First-principles data

[ωB97M-V/SMD//B3LYP-D4] Ti-N bond cleavage of TiF3-NH2 by aqueous HO2⁻ with retention of its O-O bond, as a cluster model of the oxidised surface of a nitride of Ti, 3 additional explicit water molecules, 1 M etchant, pathway in which the metal first binds the incoming group (remark: this method missed its lab check; includes the metal's uptake of water; the metal may hold too few waters): electronic energy of the reactant complex relative to the isolated reactants = -232.3 kJ mol⁻¹, electronic energy of the first transition state (Ti-O bond formation) relative to the separated reactants = -195.8 kJ mol⁻¹, electronic energy of the pre-cleavage intermediate bearing a new non-water ligand on the metal, referenced to the free reactants = -215.5 kJ mol⁻¹, relative electronic energy of TS2 (Ti-N scission, separated reactants as zero) = -190.1 kJ mol⁻¹, electronic energy of the product complex relative to the isolated reactants = -245.4 kJ mol⁻¹
[HSE06 hybrid DFT] wurtzite zinc(II) oxide (space group No. 186), defect pair of a Cu substitutional on Zn and an In substitutional on Zn (Cu_Zn–In_Zn), charge +1, spin 1/2, about C1 symmetry, nucleus: In with 4 O at 2.03 to 2.06 Å, part of the defect, 3.39 Å from the atom with the most spin (remark: rough, as it's sensitive to the k-mesh; the isotropic part lacks core polarization): indium-115 isotropic HFC constant = -1.56 MHz, anisotropic ¹¹⁵In hyperfine interaction constant b (A∥ = a + 2b) = 0.40 MHz
[HSE06 on r2SCAN geometries] non-crystalline In–Ga–Zn oxide with [In]:[Ga]:[Zn] = 1:4:1, O atom (bonded to 3 Ga; 3.17 Å from the defect) at an O vacancy holding one H (charge +1; as H on metal; the missing O was bonded to 2 Ga; nearest metals Ga at 1.8 Å, Ga at 2.4 Å, Zn at 2.7 Å, Ga at 2.9 Å and Zn at 3.0 Å) (remark: such values missed their lab check; a learned potential made the glass; the sign means little, as η is near 1): ¹⁷O quadrupole coupling constant (C_Q) = 5.61 MHz
[r2SCAN on r2SCAN+rVV10 geometries] clean W(110) surface, surface W atom (bonded to 10 W, and to C of the adsorbate; 0.1 Å below the adsorbate-free surface's top heavy atom; one of 2 alike) beside intact adsorbed RuCpEt(CO)2, surface coverage 0.88 nm⁻²: ground-state partial charge on W from Bader analysis = 0.27 e, Bader charge of W with the core hole (hole charge included) = -0.35 e, full span of initial-state W 4f7/2 XPS shifts within the set of like atoms (highest − lowest) = 0.23 eV
[LAK on r2SCAN geometries] non-crystalline In–Ga–Zn oxide with [In]:[Ga]:[Zn] = 2:3:1, O atom (bonded to 2 In and 1 Ga; 2.78 Å from the defect) at an O vacancy (charge 0; the missing O was bonded to 2 In, 1 Ga and 1 Zn; nearest metals In at 1.9 Å, Ga at 2.2 Å, Zn at 2.4 Å, In at 2.8 Å and Ga at 3.5 Å) (remark: such values missed their lab check; a learned potential made the glass): ¹⁷O quadrupole coupling constant (C_Q) = 4.63 MHz
[HISS] cassiterite (stannic oxide), Mg substitutional on Sn (Mg_Sn), M_tot = 2 μ_B at q = 0, M_tot = 1 μ_B at q = -1 (remark: such values missed their lab check): photoluminescence linewidth at 0 K for recombination of a conduction-band electron with the defect in charge state 0 = 0.56 eV
[r2SCAN meta-GGA] NbC (niobium(IV) carbide) (space group No. 225), vacancy-assisted Ir migration, substitutional on the Nb site, paired with V_Nb (remark: not checked against measurements): vacancy–solute binding energy, positive for attraction = 0.31 eV
[r2SCAN on HSE06 geometries] h-BN (space group P63/mmc), Be on B's site next to a vacancy of N, at the measured lattice, charge +1, spin 1/2, about Cs symmetry, nucleus: B with 2 N at 1.38 Å, with the most spin, mean of 2 alike (remark: this charge is never the stable one; in a test radical the isotropic part was over 25% off the all-electron value): isotropic ¹¹B hyperfine coupling constant = 111 MHz, ¹¹B anisotropic hyperfine constant b (A∥ = a + 2b) = 18.6 MHz
[r2SCAN-D4//ωB97X-D3(BJ)] post-reaction complex of the abstraction Hf(CH3O)4 + O → Hf(CH3O)3(HCHO) + OH in the gas phase, multiplicity = 3 (remark: not checked against measurements): ΔH(298 K) relative to separated reactants = -146.5 kJ mol⁻¹
[HSE06 (partly with r2SCAN force constants) + T-matrix and Boltzmann transport] β-silicon nitride, P substitutional on N (P_N), Wyckoff 6h (N), charge -2, P off-centre, without free-carrier scattering, 1e20 cm⁻³ defects, averaged over crystal directions (remark: the same calculation in r2SCAN missed its lab check on dopants that give free carriers; the defect's scattering is probably a little low; this method makes the pure crystal's conductivity far too high): excess thermal resistivity at room temperature = 7.5 m K/kW
[HISS] O vacancy near the interface in ZrO2/SiO2/Si(001), 0.1 Å into the amorphous ZrO2 from interface 3, the second interface of SiO2 with ZrO2, at a site bonded to 1 Si + 2 Zr, Fermi level at the VBM of Si, against O2 molecules (remark: one site in one model; a lower structure may be missing; not checked against measurements): formation energy, charge state +2 = 5.14 eV
[HSE06 hybrid DFT] β-Ga2O3 (space group C2/m), Be on Ga's site next to a vacancy of Ga, charge -1, spin 1/2, on the Ga site with 4 O at a mean 1.84 Å and the Ga site with 6 O at a mean 2.00 Å, about C1 symmetry, nucleus: Be with 3 O at 1.54 to 1.61 Å, part of the defect, 4.51 Å from the atom with the most spin (remark: this charge is never the stable one; the ground state is unsure): ⁹Be isotropic hyperfine interaction constant a = 0.02 MHz, dipolar hyperfine coupling constant T of ⁹Be (A∥ = a_iso + 2T) = -0.19 MHz, CQ(⁹Be) = 2.04 MHz, η_EFG = 0.32, Voronoi spin population of the atom = 0.000 electrons
[r2SCAN meta-GGA] amorphous Ga-Zn-O with Ga:Zn = 2:1, O atom (neighbours Ga at 1.84 Å (which has 4 O), Ga at 1.84 Å (5 O), Zn at 2.05 Å (4 O)), quenched structure 5, no defects (remark: not checked against measurements; a learned potential made the glass): O 1s BE shift (initial state only) vs. mean O BE of the defect-free film = 0.05 eV
[r2SCAN molecular dynamics] hydroxylated monoclinic HfO2(001), with 7.6 bridging OH per nm², after adding 7.6 HF per nm², one impact of a neutral 25 eV Ar atom, incident along the normal, aimed at a point 0.1 Å from the highest Hf atom, on a line that passes 0.70 Å from F at the top and 1.99 Å from H at the top, slab at 0 K, depths below the host's highest atom, negative above it (remark: the total energy wasn't well conserved; one trajectory, not a mean): PE gain (t = 447.1 fs) = 7.81 eV
[PBE0-D3(BJ) on r2SCAN+rVV10 geometries] GeS2 with an amorphous structure, one Xe atom, lowest-energy site in one cell, centered 3.71 Å from the nearest atom of the pristine glass, shortest contact Xe–S 3.74 Å (remark: not checked against measurements; a learned potential made the glass): solution energy E_sol (gas-phase reference, negative = bound) = -0.48 eV
[GGA-PBEsol] bulk diffusion of F in fcc Cu (remark: the same calculation in r2SCAN missed its lab check): E(substitutional F) − E(most stable F state there) = 0.00 eV, relative energy of the substitutional F–vacancy pair on Cu sites, referenced to the most stable F state there = 0.59 eV, interstitial F energy relative to the most stable F site there = 1.00 eV
[HSE06 (relaxed in HSE06)] interstitial O in amorphous In-Ga-Zn oxide (In:Ga:Zn = 2:1:3), at a site where it rests at charge 0 as a peroxide ion, with O bonded to Zn at 2.01 Å, Ga at 2.13 Å, Zn at 2.39 Å, and O bonded to Zn at 1.98 Å, Zn at 2.09 Å, In at 2.50 Å, Fermi level at the conduction band minimum, against ½O2 (remark: a learned potential made the glass; not checked against measurements, and a related check on crystals missed; one site in one model; includes a lasting rearrangement of the glass): formation energy of the defect in the -2 charge state = -0.25 eV
[DD-r2SCAN] α-Al2O3 (space group R-3c), Ag on Al's site, net spin 1 μB at charge -1 and 0 μB at charge -2 (remark: such values missed their lab check): photoluminescence linewidth at 0 K for recombination of a conduction-band electron with the defect in charge state -1 = 0.65 eV, PL FWHM (0 K, hole capture, initial charge -2) = 0.60 eV
[PBEsol on HSE06 geometries] monoclinic zirconium oxide (space group No. 14), defect pair of a Sc substitutional on Zr and a vacancy on the O sublattice (Sc_Zr–V_O), charge 0, spin 1/2, on the O site with 3 Zr at a mean 2.09 Å, about C1 symmetry, nucleus: O with 4 Zr at 2.16 to 2.28 Å, 2.21 Å from the atom with the most spin: isotropic part of the ¹⁷O hyperfine tensor = -5.13 MHz, ¹⁷O anisotropic hfi parameter (A∥ − a)/2 = -1.34 MHz, oxygen-17 quadrupole coupling constant (QCC) = -0.53 MHz, Voronoi spin population of the atom = 0.010 electrons
[rev-vdW-DF2 on r2SCAN+rVV10 geometries] Hf2Si2O5N2 with an amorphous structure, reaction Hf-O + HBr → Hf-Br + H-O of one molecule with one Hf-O bond, site-averaged over 3 representative bonds (remark: the same calculation in r2SCAN+rVV10 missed its lab check on reaction energies; a learned potential made the glass; the search is unsure in glasses with a metal; many such bonds gave no path; at some sites the attacked bond doesn't fully break): reaction energy ΔE referenced to the isolated molecule and the bare glass, negative if favorable = 1.63 eV
[optB86b-vdW on r2SCAN geometries] AlNTi2 (space group No. 194), vacancy-assisted Ag migration, substitutional on the Al site, paired with V_Al (remark: the same calculation in r2SCAN missed its lab check): activation energy for diffusion with a frozen-in vacancy concentration = 0.76 eV
[LC-ωPBE-D3(BJ)/SMD//B3LYP-D4] joint attack of aqueous H3PO4 and H3O⁺ on cluster-modeled low-k organosilicate (Si(CH3)3-OSiH3) with Si-O bond rupture, direct mechanism with no adduct intermediate, 3 additional explicit waters, preformed etchant complex at 1 mol/L (remark: this method missed its lab check): ΔG‡(25 °C, largest rise from reactants or any earlier minimum) = 94.3 kJ mol⁻¹, log10 of the Eyring rate constant per bond (s⁻¹) at 25 °C and 1 M preassociated etchant = -3.7
[HSE06 on r2SCAN geometries] amorphous In-Zn oxide (In:Zn = 1:2), In atom (bonded to 6 O; to 5 O without the defect; 3.68 Å from the defect) at an O vacancy with one H 3.9 Å away (charge -1; as H on metal; the missing O was bonded to 1 In and 3 Zn; the metals nearest to the vacant site are In at 1.7 Å, Zn at 1.8 Å, In at 2.4 Å, In at 2.5 Å and Zn at 3.2 Å) (remark: such values missed their lab check, which had only other elements; a learned potential made the glass; it may ionize in a larger cell; metals trap two of the electrons, and in HSE06 such forms are almost never as stable as charge +1; includes a lasting rearrangement of the glass): nuclear quadrupole interaction constant C_Q(¹¹⁵In) = -233 MHz
[r2SCAN with a full core hole] amorphous In-Ga-Zn oxide (In:Ga:Zn = 4:2:3), O atom (neighbours In at 2.10 Å (which has 5 O), In at 2.15 Å (5 O), In at 2.21 Å (5 O), In at 2.52 Å (6 O); 2.56 Å from the defect) at an O vacancy (charge 0; the missing O was bonded to 3 In; nearest metals In at 1.5 Å, In at 2.1 Å, In at 2.5 Å, Zn at 2.8 Å and Zn at 3.3 Å), 1 eV broadening, energy scale calibrated to ZnO's measured peak (remark: such values missed their lab check; a learned potential made the glass): O K-edge onset energy (σ = 0.25 Mb) = 530.71 eV, O K-edge XAS centroid (528–548 eV) = 538.43 eV, O K-edge XANES peak energy (peak 1 of 4) = 533.2 eV, O K-edge NEXAFS peak energy (2nd peak out of 4) = 535.0 eV, oxygen K-edge NEXAFS peak position (3rd peak out of 4) = 540.2 eV, energy of the 4th of 4 peaks in the oxygen K-edge X-ray absorption spectrum = 545.9 eV